## Mn4NiAl5 (#123)
PBEsol results
volume per atom: 12.5 Å^3/atom